DFT results

Within DFT-r2SCAN, the Pt_Ni-H_i pair in nickel monosilicide (NiSi) (space group Pnma, No. 62) (MnP prototype, 96 atoms in the defect-free supercell) is found to have a Pt-H distance (in the most stable configuration found) of 3.38 Å.